HSE predicts that tetragonal As3BiCa4K4 in I4mm (remark: doubtful: it includes the strain energy of another functional's geometry) has an energy of mixing from KCaAs and KCaBi in the P4/nmm structure of 8.308 meV/atom.